First-principles data

According to r2SCAN+rVV10, BrFGe (space group C2/m, No. 12) has an average nearest-neighbor distance at the 3-coordinate F site of 2.320 angstrom.